DFT results

* Ge₅Sb₄Sn₃ (No. 3): PET-OMAD-S (machine-learned potential) (remark: doubtful: the cell and its end members may not have kept one structure) formation energy referenced to the P2 phases of SbSn₂ and SbGe₂ 15.33 meV atom⁻¹
* Ge₇Sb₄Sn (No. 3): PBEsol (remark: doubtful: the cell and its end members may not have kept one structure) formation energy referenced to the P2 phases of SbSn₂ and SbGe₂ 3.593 meV atom⁻¹